Within ωB97X-D3(BJ), gaseous Rh(NH2)(OAc)2 (name: bis(acetato)(amido)rhodium) is found to have a ZPVE of 3.571 eV.
gaseous SiCl2(SMe2)⁺ (doublet, cation of: dichloro(dimethyl sulfide)silicon) was studied in ωB97X-D3(BJ), where its ZPVE equals 2.249 eV.
Within ωB97X-D3(BJ), gaseous OsO2Cl2 (name: dichlorodioxoosmium) is found to have a ZPVE of 0.250 eV, a lowest normal-mode frequency (harmonic) of 156 cm⁻¹ and a harmonic wavenumber of the highest-frequency mode of 1096 cm⁻¹.
Within ωB97X-D3(BJ), gaseous GaMe(OEt) (name: ethoxo(methyl)gallium) is found to have a ZPVE of 2.875 eV.
gaseous FeCp(CO)⁻ (triplet, anion of: carbonyl(cyclopentadienyl)iron) was studied in ωB97X-D3(BJ), where its ZPVE equals 2.454 eV.
Within ωB97X-D3(BJ), gaseous PdOBr⁻ (triplet, anion of: bromooxopalladium) is found to have a ZPVE of 0.071 eV.
gaseous SnOF2 (name: difluorooxotin) was studied in ωB97X-D3(BJ), where its ZPVE equals 0.166 eV.
gaseous Se(NHMe)2 (name: bis(methylamido)selenium) was studied in ωB97X-D3(BJ), where its ZPVE equals 2.995 eV.